r2SCAN meta-GGA run on Hf3Co2Zn3 in Cmcm finished: magnetization M = 0.00 μ_B/atom
r²SCAN+rVV10 run on cubic Zn₆Hf₆N in Fd3̄m (remark: the magnetic order is undecided) finished: magnetization M = 0.09 μ_B/atom
r2SCAN meta-GGA run on thortveitite-type dicalcium diarsenate finished: magnetization M = 0.00 μ_B/atom
r²SCAN+rVV10 run on orthorhombic PbSe (lead monoselenide) in Cmcm finished: magnetization M = 0.00 μ_B/atom
r2SCAN meta-GGA run on B2 YZn in Pm-3m finished: magnetization M = 0.00 μ_B/atom
r2SCAN meta-GGA run on orthorhombic WHfO₄ in Cmmm (remark: the magnetic order is undecided) finished: magnetization M = 0.33 μ_B/atom
r²SCAN+D4 run on rhombohedral Bi₈Se₉ in R3̄m finished: magnetization M = 0.00 μ_B/atom
r2SCAN meta-GGA run on KPt4Ga4 in I422 finished: magnetization M = 0.00 μ_B/atom
r2SCAN meta-GGA run on tetragonal Zn₄Ir₂Li in I4/mmm finished: magnetization M = 0.00 μ_B/atom
r²SCANh run on hexagonal Bi₂Si₃O₉ in P6₃/m finished: magnetization M = 0.00 μ_B/atom
DFT (PBEsol) run on monoclinic IrSrO₃ finished: magnetization M = 0.00 μ_B/atom
r2SCAN meta-GGA run on tetragonal PbNiMg₄ in P4/nbm finished: magnetization M = 0.00 μ_B/atom
r²SCAN+U run on Mn3WO6 in R3 finished: magnetization M = 0.50 μ_B/atom
r2SCAN meta-GGA run on tetragonal Bi₂Sr₃BaO in I4mm finished: magnetization M = 0.00 μ_B/atom
r2SCAN meta-GGA run on rhombohedral cadmium monouranate finished: magnetization M = 0.00 μ_B/atom
B3LYP run on rutile hafnium(IV) oxide in P4₂/mnm finished: magnetization M = 0.00 μ_B/atom
r²SCAN+rVV10 run on triclinic Nb₁₂ZnSe₁₆ in P1̄ finished: magnetization M = 0.00 μ_B/atom
r2SCAN meta-GGA run on orthorhombic Ba₄SbCl₅ in Immm finished: magnetization M = 0.00 μ_B/atom
vdW-DF3-opt2 run on InAsTe in Pnma finished: magnetization M = 0.00 μ_B/atom
r²SCAN+rVV10 run on cubic BaZrO3 in Pm-3m finished: magnetization M = 0.00 μ_B/atom
r²SCAN+U run on monoclinic TiNiLi₂O₄ in P2/m finished: magnetization M = 0.00 μ_B/atom
r2SCAN meta-GGA run on β-Al₃Dy (remark: 4f moments left out) finished: magnetization M = 0.00 μ_B/atom
HSE06 hybrid DFT run on orthorhombic Sb₂O₂S in Pnnm finished: magnetization M = 0.00 μ_B/atom
r2SCAN meta-GGA run on monoclinic Ho₂O₃ (holmium sesquioxide) in C2/m (remark: 4f moments left out) finished: magnetization M = 0.00 μ_B/atom